First-principles data

With r2SCAN, we obtain for a Bi dopant on a Sb site (site 2 of 2) in tetragonal CsNaMg₂Sb₂ (P4mm, no. 99) (1 in every 8 substituted) a substitution energy E_sub of 0.4 eV. With r2SCAN, we obtain for a Pt dopant on a Si site in tetragonal Fe₅B₂Si (I4/mcm, no. 140) (1 in every 4 substituted) a substitution energy E_sub of 1.9 eV. Calculations on a Cl dopant on a Se site (site 1 of 2) in orthorhombic Hg₄SSe₃ (Pmn2₁, no. 31) (1 in every 12 substituted) with PBEsol yield a substitution energy E_sub of -0.2 eV. With HSE06, we obtain for an As dopant on a Si site (8-fold site) in rhombohedral ScRh₃Si₇ (R-3c, no. 167) (1 in every 28 substituted) (remark: doubtful: it includes the strain energy of another functional's geometry) a substitution energy E_sub of 1.1 eV. With HSE06, we obtain for Sb substituting for Sn in A15 Nb3Sn (Pm-3n) (1 in 8) a substitution energy E_sub of -0.7 eV. Calculations on Mn substituting for Ni in ScNi4Ga (F-43m) (1 in 16) with HSE06 (remark: doubtful) yield a substitution energy E_sub of -0.6 eV. Calculations on N substituting for C in C (P6/mmm) (1 in 36) with LDA (remark: doubtful: it includes the strain energy of another functional's geometry) yield a substitution energy E_sub of 0.3 eV. With BEEF-vdW, we obtain for an Al dopant on a Si site (4-fold site) in tetragonal La₂Pd₄AgSi₃ (P-4m2, no. 115) (1 in every 12 substituted) a substitution energy E_sub of -0.3 eV. Calculations on a Mg dopant on a Zn site in monoclinic Ca₃Zn₂As₄ (C2/m, no. 12) (1 in every 8 substituted) with PBEsol yield a substitution energy E_sub of -0.4 eV. With r²SCAN+SOC, we obtain for Zr substituting for Nb (site 1 of 2) in CoNb3S6 (P6322) (1 in 12) (remark: doubtful: it includes the strain energy of another functional's geometry) a substitution energy E_sub of -0.8 eV. Calculations on a Cl dopant on a S site (site 2 of 2) in triclinic Y₆SbP₂S₃ (P-1, no. 2) (1 in every 9 substituted) with rev-vdW-DF2 (remark: doubtful: it includes the strain energy of another functional's geometry) yield a substitution energy E_sub of 1.2 eV. Calculations on a Zn dopant on an Al site in tetragonal MgTi₂Ir₂Co₂Al (P-4m2, no. 115) (1 in every 4 substituted) with N12 (remark: doubtful: it includes the strain energy of another functional's geometry) yield a substitution energy E_sub of 1.1 eV. Calculations on Te substituting for I in TlBr2I (P63/mmc) (1 in 8) with LDA yield a substitution energy E_sub of 1.2 eV. Calculations on an O dopant on a S site in chalcopyrite CuBS₂ (1 in every 16 substituted) with LDA (remark: doubtful: it includes the strain energy of another functional's geometry) yield a substitution energy E_sub of -1.5 eV. Calculations on a Ti dopant on a Zr site in orthorhombic ZrCuGe (Pnma, no. 62) (1 in every 8 substituted) with r²SCAN+SOC (remark: doubtful: it includes the strain energy of another functional's geometry) yield a substitution energy E_sub of 0.7 eV. With HSE06, we obtain for a Ni dopant on a Cu site in tetragonal Rh₃Cu (I4/mmm, no. 139) (1 in every 8 substituted) a substitution energy E_sub of 0.3 eV. With PBEsol, we obtain for Zr substituting for Hf (12-fold site) in Hf6VAs2 (P31m) (1 in 18) a substitution energy E_sub of -0.1 eV. Calculations on a Ga dopant on a Cd site (site 2 of 2) in monoclinic Mg₃Cd₂HgS₆ (Cm, no. 8) (1 in every 6 substituted) with HSE06 (remark: doubtful: it includes the strain energy of another functional's geometry) yield a substitution energy E_sub of 1.2 eV. Calculations on a Si dopant on a Ga site in tetragonal GaAl₂AsSb₂ (I-4m2, no. 119) (1 in every 5 substituted) with HSE06 (remark: doubtful: it includes the strain energy of another functional's geometry) yield a substitution energy E_sub of 1.8 eV. With SOGGA, we obtain for a Bi dopant on a Sn site (next to 3 Cu and 3 Ni) in trigonal Ni₂AuCuSn₄ (P-3m1, no. 164) (1 in every 16 substituted) (remark: doubtful: it includes the strain energy of another functional's geometry) a substitution energy E_sub of 0.5 eV. Calculations on a Cd dopant on an Al site in orthorhombic AgAlO₂ (Pna2₁, no. 33) (1 in every 8 substituted) with r²SCAN+rVV10 yield a substitution energy E_sub of 7.3 eV. With r2SCAN, we obtain for a Sn dopant on an Al site in rhombohedral Ga₄AlAs₄Sb (R3m, no. 160) (1 in every 4 substituted) (remark: doubtful) a substitution energy E_sub of 1.7 eV. Calculations on a Ba dopant on a K site (9-fold site) in triclinic K₂HZnSbS₄ (P-1, no. 2) (1 in every 8 substituted) with r²SCAN+D4 (remark: doubtful: a missing or small moment may come from starting with too little spin, or none) yield a substitution energy E_sub of -0.8 eV. With r2SCAN, we obtain for an Y dopant on a Te site in paratellurite (TeO₂) (1 in every 8 substituted) a substitution energy E_sub of -6.1 eV.